Simulation summary

[MACE-MPA-0 (machine-learned potential)] Ga5CoLu [P4/mmm], uniaxially strained by +1.6% along [110]: energy relative to the unstrained structure = 1.547 meV/atom, applied uniaxial stress (σ > 0 for tension) = 1.817 GPa
[r2SCAN meta-GGA] Pt3Mn [P4/mmm], under biaxial strain of +0.8% in the (001) plane (remark: doubtful): energy relative to the unstrained structure = 1.828 meV/atom
[PET-OMAD-S+D3(BJ) (machine-learned potential)] Ag2GeSTe2 [Cmc21], uniaxially strained by -1.6% along [100]: energy relative to the unstrained structure = 0.160 meV/atom, applied uniaxial stress (σ > 0 for tension) = -0.065 GPa
[PET-OMat-S (machine-learned potential)] Rh5NiMo4Mg2 [I4/mmm], under biaxial strain of -1% in the (001) plane: energy relative to the unstrained structure = 2.670 meV/atom, mean biaxial stress (tension positive) = -2.929 GPa
[r2SCAN meta-GGA] Mo7W5 [P2/m], under biaxial strain of +2% in the (001) plane, other dimensions fixed: energy relative to the unstrained structure = 24.78 meV/atom, mean biaxial stress (tension positive) = 12.36 GPa
[MACE-MPA-0 (machine-learned potential)] Ir3Ru3V2 [R-3m], shear strain of +5.4% between the [0001] and [11-20] directions: energy relative to the unstrained structure = 20.84 meV/atom, shear stress σ_s = 8.662 GPa
[AM05] B1 TlCl, under biaxial strain of -2% in the (110) plane: energy relative to the unstrained structure = 2.502 meV/atom, mean biaxial stress (tension positive) = -0.632 GPa
[PET-MAD-S 1.6 (machine-learned potential)] Nb2Sn3Ge [Fdd2], +2.4% uniaxial strain along [001]: energy relative to the unstrained structure = 2.762 meV/atom, applied uniaxial stress (σ > 0 for tension) = 2.224 GPa
[PET-MAD-S 1.6 (machine-learned potential)] ZrCu3S4 [P-43m], -1% biaxial strain in the (001) plane: energy relative to the unstrained structure = 1.179 meV/atom, mean biaxial stress (tension positive) = -0.903 GPa
[PET-OMAD-S (machine-learned potential)] Ba3SrMg2Si4O14 [Cm], +1% uniaxial strain along [010]: energy relative to the unstrained structure = 0.532 meV/atom, applied uniaxial stress (σ > 0 for tension) = 1.176 GPa
[MACE-MPA-0 (machine-learned potential)] NiRhMo2 [Pmmn], under biaxial strain of +0.75% in the (001) plane: energy relative to the unstrained structure = 2.336 meV/atom, mean biaxial stress (tension positive) = 3.496 GPa
[GGA-PBEsol] TaLa2NaO6 [P21/c], under biaxial strain of -1.5% in the (001) plane: energy relative to the unstrained structure = 4.327 meV/atom, mean biaxial stress (tension positive) = -3.184 GPa
[rMS-RPBEl] AgRu4MoNb2 [P4/mmm], under biaxial strain of -3% in the (001) plane (remark: doubtful): energy relative to the unstrained structure = 5.794 meV/atom
[rev-vdW-DF2] rhombohedral Sb2Te3 [R-3m], shear strain of +1.2% between the [11-20] and [1-100] directions: energy relative to the unstrained structure = 0.398 meV/atom, shear stress σ_s = 0.326 GPa
[MACE-MPA-0 (machine-learned potential)] RhMo3 [Pm-3n], under biaxial strain of +1.5% in the (110) plane, other dimensions fixed: energy relative to the unstrained structure = 11.70 meV/atom, mean biaxial stress (tension positive) = 7.680 GPa
[CHGNet 0.3.0 (machine-learned potential)] Ir7Nb5 [Pmm2], uniaxially strained by +2.4% along [010]: energy relative to the unstrained structure = 2.388 meV/atom, applied uniaxial stress (σ > 0 for tension) = 1.879 GPa
[r2SCAN meta-GGA] ordered In0.75Al0.25P0.5Sb0.5 [P3m1], under biaxial strain of -0.5% in the (10-10) plane: energy relative to the unstrained structure = 0.388 meV/atom, mean biaxial stress (tension positive) = -0.464 GPa
[PET-OMAD-S (machine-learned potential)] WV3CN2 [Imm2], under biaxial strain of -2.4% in the (010) plane: energy relative to the unstrained structure = 25.40 meV/atom, mean biaxial stress (tension positive) = -18.52 GPa
[PET-OMat-S (machine-learned potential)] WB4 [Immm], shear strain of +2.25% between the [100] and [010] directions: energy relative to the unstrained structure = 3.343 meV/atom, shear stress σ_s = 5.499 GPa
[r2SCAN meta-GGA] AlMn [Pm-3m], under biaxial strain of +2.4% in the (001) plane, other dimensions fixed (remark: doubtful): energy relative to the unstrained structure = 10.15 meV/atom, mean biaxial stress (tension positive) = 4.370 GPa
[PET-OMat-S (machine-learned potential)] WHfO5 [Pm], under biaxial strain of -1% in the (001) plane: energy relative to the unstrained structure = 3.522 meV/atom, mean biaxial stress (tension positive) = -4.310 GPa
[PET-OMat-S (machine-learned potential)] MgLa2NiIn [P4/mmm], +1.5% shear strain between [110] and [001]: energy relative to the unstrained structure = 0.356 meV/atom, shear stress σ_s = 0.258 GPa
[MACE-MPA-0 (machine-learned potential)] Co3Cu3Sn2 [Pmmm], -2% uniaxial strain along [010]: energy relative to the unstrained structure = 1.260 meV/atom, applied uniaxial stress (σ > 0 for tension) = -1.470 GPa
[PET-OMAD-S+D3(BJ) (machine-learned potential)] CaSr2Br6 [C2/m], uniaxially strained by +1.5% along [001]: energy relative to the unstrained structure = 0.713 meV/atom, applied uniaxial stress (σ > 0 for tension) = 0.482 GPa
[GGA-PBEsol] Al5Zn3Sr2 [P-4m2], under biaxial strain of -1.5% in the (110) plane: energy relative to the unstrained structure = 3.517 meV/atom, mean biaxial stress (tension positive) = -1.812 GPa
[r2SCAN+D3(BJ)] GaHgBr4 [P-1], under biaxial strain of +4.5% in the (001) plane, other dimensions fixed: energy relative to the unstrained structure = 7.052 meV/atom, mean biaxial stress (tension positive) = 0.722 GPa
[PET-OMat-S (machine-learned potential)] chi-Co3W, under biaxial strain of -0.8% in the (10-10) plane: energy relative to the unstrained structure = 2.390 meV/atom, mean biaxial stress (tension positive) = -4.181 GPa
[r2SCAN meta-GGA] CdCaPH [P63mc], under biaxial strain of +2% in the (0001) plane, other dimensions fixed: energy relative to the unstrained structure = 6.431 meV/atom, mean biaxial stress (tension positive) = 2.705 GPa
[GGA-PBEsol] ordered Hf0.5Zr0.5Fe2 [F-43m], uniaxially strained by -1% along [001]: energy relative to the unstrained structure = 0.694 meV/atom, applied uniaxial stress (σ > 0 for tension) = -1.539 GPa
[r2SCAN meta-GGA] ordered In0.5Ga0.5B2As3 [Cm], uniaxially strained by -3% along [001]: energy relative to the unstrained structure = 10.14 meV/atom, applied uniaxial stress (σ > 0 for tension) = -6.344 GPa
[Vashishta (force field)] 4H-SiC, shear strain of +2.4% between the [1-100] and [0001] directions: energy relative to the unstrained structure = 2.284 meV/atom, shear stress σ_s = 2.869 GPa
[GGA-PBEsol] NiSrO3 [P63mc], under biaxial strain of -0.75% in the (11-20) plane: energy relative to the unstrained structure = 0.995 meV/atom, mean biaxial stress (tension positive) = -1.501 GPa